At the SevenNet-0 (machine-learned potential) level, trigonal BaCuTeO₆ [P312] shows a lowest optical phonon at the zone centre (negative if imaginary) of 85.15 cm⁻¹.

According to EAM (force field), trigonal TiNiAl₂ [P3m1] has a lowest optical phonon at the zone centre (negative if imaginary) of 77.64 cm⁻¹.

At the PET-OMat-S (machine-learned potential) level, orthorhombic AgCu₆ [Immm] shows a lowest optical phonon at the zone centre (negative if imaginary) of 65.87 cm⁻¹.

According to PET-OMat-S (machine-learned potential), orthorhombic Sc₃CAs [Cmcm] has a lowest optical phonon at the zone centre (negative if imaginary) of 125.8 cm⁻¹.

At the PBEsol level, orthorhombic TiRu₃Al₂ [Cmmm] shows a lowest optical phonon at the zone centre (negative if imaginary) of 134.2 cm⁻¹.

At the PBEsol level, trigonal LaScPd₂Ga₂ [P-3m1] shows a lowest optical phonon at the zone centre (negative if imaginary) of 76.40 cm⁻¹.

At the PBEsol level, orthorhombic Fe₃Co₂Pt₄Ni [Pmm2] shows a lowest optical phonon at the zone centre (negative if imaginary) of 45.45 cm⁻¹.

At the PBEsol level, tetragonal SrCuNiP₂ [I-4m2] shows a lowest optical phonon at the zone centre (negative if imaginary) of 97.54 cm⁻¹.

According to PET-OMat-S+D3(BJ) (machine-learned potential), AgInSTe [Cc] has a lowest optical phonon at the zone centre (negative if imaginary) of 24.14 cm⁻¹.

According to PET-OMat-S (machine-learned potential), trigonal SrMgAg₂Ga₂ [P-3m1] has a lowest optical phonon at the zone centre (negative if imaginary) of 58.35 cm⁻¹.

According to PBEsol, orthorhombic SrAu₂SiSe₄ [I222] has a lowest optical phonon at the zone centre (negative if imaginary) of 15.36 cm⁻¹.

At the MACE-MPA-0 (machine-learned potential) level, tetragonal Hf₂RuSi₂ [P4/mbm] shows a lowest optical phonon at the zone centre (negative if imaginary) of 48.30 cm⁻¹.

According to SevenNet-l3i5+D3(BJ) (machine-learned potential), orthorhombic InGaSe₂ [Imm2] has a lowest optical phonon at the zone centre (negative if imaginary) of 16.07 cm⁻¹.

At the PBEsol level, rhombohedral CaLa₂Ir [R-3m] shows a lowest optical phonon at the zone centre (negative if imaginary) of 50.69 cm⁻¹.

At the PET-OMat-S (machine-learned potential) level, tetragonal Ti₃Mo₂Zn [P4/mmm] shows a lowest optical phonon at the zone centre (negative if imaginary) of 42.22 cm⁻¹.

According to PBEsol, tetragonal Ti₂TaNi₂Al₅ [P4/mbm] has a lowest optical phonon at the zone centre (negative if imaginary) of 72.41 cm⁻¹.

At the SevenNet-0+D3(BJ) (machine-learned potential) level, monoclinic CsC₂N₅ [C2/c] shows a lowest optical phonon at the zone centre (negative if imaginary) of -49.45 cm⁻¹.

According to PBEsol, tetragonal TiIn₃ [I4/mmm] has a lowest optical phonon at the zone centre (negative if imaginary) of 82.73 cm⁻¹.

According to PBEsol, tetragonal RuNi₄Ga₅ [P4/mmm] has a lowest optical phonon at the zone centre (negative if imaginary) of 66.38 cm⁻¹.

According to PBEsol, tetragonal KLiZnTe₂ [I-4m2] has a lowest optical phonon at the zone centre (negative if imaginary) of 69.90 cm⁻¹.

According to SevenNet-0 (machine-learned potential), tetragonal Ca₄La₂As₃O₂ [I4/mmm] has a lowest optical phonon at the zone centre (negative if imaginary) of 36.91 cm⁻¹.

At the rVV10 level, rhombohedral Zr₃VS₈ [R-3m] shows a lowest optical phonon at the zone centre (negative if imaginary) of 28.87 cm⁻¹.

According to PET-OMAD-S (machine-learned potential), tetragonal VMo₂B₂ [P4/mbm] has a lowest optical phonon at the zone centre (negative if imaginary) of 156.3 cm⁻¹.

At the PBEsol level, monoclinic Rb₂AuCuTe₂ [C2/m] shows a lowest optical phonon at the zone centre (negative if imaginary) of 14.67 cm⁻¹.